Computed values

crystal	symmetry	theory	result
In2SbP	Cm	r²SCAN	highest zone-centre vibration of the computed cell 298.8 cm⁻¹; energy of mixing from InSb and InP in the P63mc structure 54.04 meV/atom
TiNb2	#194	PET-OMat-S (machine-learned potential)	highest zone-centre vibration of the computed cell 249.8 cm⁻¹
Sn2SeS	#8	r²SCAN	highest zone-centre vibration of the computed cell 281.8 cm⁻¹; energy of mixing from SnS and SnSe in the I4/m structure 5.362 meV/atom
Cs2KCo3Se6	#12	r²SCAN	highest zone-centre vibration of the computed cell 269.2 cm⁻¹; energy of mixing from KCoSe2 and CsCoSe2 in the R-3m structure 10.64 meV/atom
SiSe2 (silicon(IV) selenide)	#122	GGA-PBEsol	highest zone-centre vibration of the computed cell 442.7 cm⁻¹
Y2Ge2O7	P21/m	GGA-PBEsol	highest zone-centre vibration of the computed cell 855.1 cm⁻¹
Y5ScWO12	#1	r²SCAN	highest zone-centre vibration of the computed cell 808.6 cm⁻¹; energy of mixing from Sc6WO12 and Y6WO12 in the R-3 structure 5.223 meV/atom
CsISO2	#8	GGA-PBEsol	highest zone-centre vibration of the computed cell 740.2 cm⁻¹; energy of mixing from CsIO3 and CsIS3 in the R3m structure 72.99 meV/atom